We ran r2SCAN+D3 on YPO4·2H2O (C2/c) and found that its computed difference between the minimum direct gap and the fundamental band gap of the freestanding monolayer is 0.00 eV, its single-layer E_vac − E_VBM (E_vac − E_F for a metal) is 6.85 eV, its ΔE_vac across an isolated layer is 0.00 eV, its computed bandgap difference ΔE_g (isolated layer minus bulk crystal) is -0.85 eV and its areal magnetization of an isolated monolayer is 0 μB per nm².
When AsInTe3 (R3m, rhombohedral) is calculated with optB86b-vdW, the computed difference between the minimum direct gap and the fundamental band gap of the freestanding monolayer is 0.42 eV, the single-layer E_vac − E_VBM (E_vac − E_F for a metal) is 5.23 eV, the ΔE_vac across an isolated layer is 0.38 eV, the computed bandgap difference ΔE_g (isolated layer minus bulk crystal) is 0.199 eV and the areal magnetization of an isolated monolayer is 0 μB per nm².